Formula & Symmetry & Case & Functional & Remark & Specific surface energy [J m-2] & expt. \\
\hline
Ca2NCl & R-3m & (11-20) surface, 7.2 Å film & r2SCAN+D3(BJ)-ATM & - & 1.17 & - \\
monoclinic ordered Sc0.5In0.25Al0.25N (010) & C2/m, no. 12 & 6.4 Å thick layer & PET-MAD-S 1.6 (machine-learned potential) & - & 2.33 & - \\
orthorhombic Ta4V (010) & Fmmm, no. 69 & 9.2 Å thick layer & DFT-PBEsol & - & 2.54 & - \\
hexagonal PdAg3 (11-20) & P-6m2, no. 187 & 7.0 Å thick layer & DFT-PBEsol & - & 1.35 & - \\
Ga3PSb2 & Imm2 & (010) surface, 19.0 Å film & DFT-PBE & - & 0.44 & - \\
γ-cuprous chloride (110) & - & 9.6 Å thick layer & PBE+D3(BJ) & doubtful: it includes the strain energy of another functional's geometry & 0.19 & - \\
TiAl & P-6m2 & (11-20) surface, 7.1 Å film & DFT-r2SCAN & doubtful: it includes the strain energy of another functional's geometry & 1.62 & - \\
B27 titanium monosilicide (001) & - & 7.4 Å thick layer & DFT-PBEsol & - & 2.71 & - \\
ScYN2 & P4/mmm & (110) surface, 9.4 Å film & DFT-PBEsol & - & 1.03 & - \\
tetragonal SrCu2Sb2 (100) & P4/nmm, no. 129 & 9.2 Å thick layer & vdW-DF & - & 0.66 & - \\
Na3HF2 & C2/m & (100) surface, 15.1 Å film & DFT-PBE & - & 0.52 & - \\
body-centered cubic tungsten (110) & - & 11.2 Å thick layer & PW91 & doubtful: it includes the strain energy of another functional's geometry & 3.30 & W (bcc, Im-3m): mean surface energy 2.8 J/m² \\
Mg3HgSTe3 & P3m1 & (11-20) surface, 4.5 Å film & DFT-PBEsol & - & 0.26 & - \\
tetragonal CoNi2Si6 (100) & I4/mmm, no. 139 & 5.7 Å thick layer & DFT-PBE & - & 1.50 & - \\
Sr2ZrTiO6 & I4/m & (100) surface, 5.6 Å film & SevenNet-l3i5 (machine-learned potential) & - & 0.80 & - \\
monoclinic CoNiSi4 (110) & C2/m, no. 12 & 10.8 Å thick layer & DFT-PBEsol & - & 2.07 & - \\
hexagonal CaIn2P2 (11-20) & P63/mmc, no. 194 & 8.0 Å thick layer & r2SCAN+D4 & doubtful: it includes the strain energy of another functional's geometry & 0.97 & - \\
trigonal PbSiGe2 (11-20) & P3m1, no. 156 & 4.2 Å thick layer & DFT-PBE & - & 0.56 & - \\
C40 NbSi2 & P6422 & (0001) surface, 11.0 Å film & DFT-r2SCAN & doubtful: it includes the strain energy of another functional's geometry & 2.40 & - \\
w-aluminum nitride (10-10) & - & 10.8 Å thick layer & PW91 & doubtful: it includes the strain energy of another functional's geometry & 2.14 & - \\
orthorhombic HfPdSi (001) & Pnma, no. 62 & 7.6 Å thick layer & DFT-PBE & - & 2.30 & - \\
tetragonal Au3Cu (110) & P4/mmm, no. 123 & 4.1 Å thick layer & EAM (force field) & - & 1.48 & - \\
trigonal NiCuAl3 (11-20) & P3m1, no. 156 & 4.1 Å thick layer & DFT-PBE & doubtful: it includes the strain energy of another functional's geometry & 1.36 & - \\
monoclinic bismuth antimonide (010) & P21/m, no. 11 & 13.4 Å thick layer & LAK & doubtful: it includes the strain energy of another functional's geometry & 0.32 & - \\